Formula, System, Theory, Remark, ⁶⁷Zn quadrupolar coupling constant C_Q [MHz], EFG tensor asymmetry
reduced-density amorphous InGaZnO4 (ρ = 4.75 g cm⁻³), "Zn atom (bonded to 3 O and 1 H; to 4 O without the defect; 1.76 Å from the defect) at an O vacancy holding two H (charge 0; as two H on metals; the missing O was bonded to 1 In, 1 Ga and 1 Zn; nearest metals Ga at 2.0 Å, Zn at 2.2 Å, In at 2.2 Å, Ga at 3.0 Å and Zn at 3.7 Å)", r2SCAN, "such values missed their lab check; a learned potential made the glass; the sign means little, as η is near 1", 19.3, 0.91